Calculated properties

1. (V_O + 2H) defect near the interface of SiO$_2$ on the polar surfaces of GaN, amorphous SiO$_2$ on GaN(0001) (Ga face), interface no. 1, 0.7 Å from the interface into the SiO$_2$: HISS (remark: one site in one model; a metastable level in HSE06; the same calculation in HSE06 missed its lab check) transition level above valence band of GaN (+2/+1) 2.92 eV, transition level above valence band of GaN (+1/0) 1.68 eV
2. near-interface O vacancy in Al$_2$SiO$_5$/GaN(0001), depth 2.5 Å in a-Al$_2$SiO$_5$ from interface 2 (N-face GaN (000$\bar{1}$) against Al$_2$SiO$_5$), site coordinated by 1 Al and 1 Si: hybrid DFT (HSE06) (remark: one site in one model; a nearby site is lower; a lower state of another sort isn't counted; not converged with the cell's size; a lower structure may be missing; this method missed its lab check) transition level above valence band of GaN (+2/0) 2.22 eV, transition level below conduction band of GaN (+2/0) 0.99 eV, transition level above valence band of amorphous Al2SiO5 (+2/0) 3.13 eV, transition level below conduction band of amorphous Al2SiO5 (+2/0) 2.58 eV
3. N vacancy decorated with 2 H atoms in the interfacial region of Al$_2$O$_3$ on GaN(0001), in the GaN, 0.9 Å away from interface 2 with Al$_2$O$_3$, nitrogen face (000$\bar{1}$): HISS (remark: one site in one model; a metastable level in HSE06; the passivant doesn't stay bonded at the defect; includes a wider rearrangement of the stack; the defect moves or rebonds away from this site; an unsure charge correction; the same calculation in HSE06 missed its lab check) transition level above valence band of GaN (+5/+4) 2.81 eV
4. interstitial H near the HfO$_2$/GaN(0001) interface, 1.2 Å into the GaN from interface 1, the Ga face, (0001), of GaN against HfO2, bonded to 1 N at charge +1, bonded to 1 Ga + 1 Hf at charge -1: DFT (r2SCAN) (remark: one site in one model; a metastable level in HSE06; includes a wider rearrangement of the stack; the H stays a proton, with its electrons on the stack's own atoms; its depth differs with its charge; the same calculation in HSE06 missed its lab check) transition level above valence band of GaN (0/-1) 0.53 eV
5. N vacancy with added H near the interface of Si$_3$N$_4$ on the polar faces of GaN, amorphous Si$_3$N$_4$ on GaN(000$\bar{1}$) (N face), interface no. 2, 1.4 Å from the interface into the Si$_3$N$_4$: TASK (remark: one site in one model; the passivant doesn't stay bonded at the defect; its depth differs with its charge; the same calculation in HSE06 missed its lab check) transition level above valence band of GaN (+2/0) 2.22 eV